- LaPd<sub>2</sub>In (R-3m, #166): LDA density of states within about 0.2 eV of the Fermi energy 0.519 states/eV per atom, average electron speed at the Fermi level 5.633 10⁵ m/s
- Ga<sub>5</sub>P<sub>3</sub>Sb<sub>2</sub> (R3m, #160): PET-OMAD-S (machine-learned potential) VRH shear modulus G 35.04 GPa, E<sub>VRH</sub> 89.07 GPa, elastic stiffness c11 114.0 GPa, elastic stiffness c12 40.69 GPa, elastic stiffness c13 35.65 GPa, elastic stiffness c33 132.3 GPa